Q: What does PBE give for the neutral point defect v(Zr) (site 1 of 2) in Zr2GeSiO8 (space group I-4, No. 82) (24-atom cell)?
A: The avg. 1NN radial relaxation around the defect (+ outward, − inward) is 0.145 Å and the largest displacement of a host atom is 0.286 Å.

Task: estimate the PET-MAD-S 1.6 (machine-learned potential) result for CdSnSbBi (space group R3m, No. 160).
Answer: lowest zone-center optical phonon frequency (negative if imaginary) 29.44 cm^-1

Q: What does PBE+D3 give for a 2D slab of InGaSSe (space group R3m, No. 160) (2 layers)?
A: The energy of cleavage is 0.29 J m-2.

Q: What does r²SCAN give for the Ti2HfCN2(110) surface (space group I4/mmm, No. 139) (6.6 Å film)?
A: The vacuum work function is 2.95 eV.

Task: estimate the PBE result for Mn3Sn (space group P63/mmc).
Answer: magnetic moment per atom 1.31 Bohr magnetons per atom

Task: estimate the PBEsol result for Cd substituting for In in InBr (space group Cmcm) (1 in 12).
Answer: computed energy separation between the highest filled and lowest empty states 0.000 eV

Task: estimate the LDA result for a sheet of claudetite (As2O3) (space group P21/c) (2 layers).
Answer: ionization potential (IP) 6.28 eV

Q: What does r²SCAN give for the Li5Sn2(0001) surface (space group R-3m, No. 166) (13.2 Å film) (remark: doubtful: it includes the strain energy of another functional's geometry)?
A: The surface energy σ is 0.81 J m-2.

Q: What does PBEsol give for the neutral point defect Fe(Co) in MnFeCo3Ni3 (space group R-3m, No. 166) (32-atom cell, from the pure elements)?
A: The formation energy E_f is 0.16 eV.

Task: estimate the PBEsol result for the (001) surface of NbW2Si6 (space group C2/m) (9.0 Å film).
Answer: vacuum work function 4.31 eV

Q: What does revPBE+D3(BJ) give for a 2D slab of BiSbSe3 (space group C2/m, No. 12) (2 layers)?
A: The ionization potential (IP) is 5.29 eV.

Q: What does r2SCAN+rVV10 give for NiClI (space group R3m)?
A: The me* is 1.74 m_0.

Q: What does rev-vdW-DF2 give for In substituting for Ta in TaSnSe4 (space group P-3m1) (1 in 4)?
A: The density of states within about 0.4 eV of the Fermi energy is 0.263 states/eV per atom.

Task: estimate the SCAN result for the point defect In(Li) in LiPt2Sn (space group P63/mmc, No. 194) (1 in 8).
Answer: density of states within about 0.4 eV of the Fermi energy 0.396 states/eV per atom

Q: What does PET-OMAD-S (machine-learned potential) give for Pt4AlTlP3I3 (space group P3m1, No. 156)?
A: The volume per atom is 21.2 Å³/atom.

Task: estimate the PET-OMat-S (machine-learned potential) result for the neutral point defect P(Fe) (next to 12 Fe and 2 P) in Fe3P (space group I-4, No. 82) (32-atom cell, Fe-rich).
Answer: formation energy E_f 1.76 eV